Computed values

Calculations on O2 on Rh(111), with oxygen at 1/2 ML with HSE06 (VASP) yield an E_a for O2 dissociation of 0.32 eV, an adsorption energy of dissociatively adsorbed O2 of -1.65 eV and a surface work function φ prior to O2 adsorption of 6.63 eV.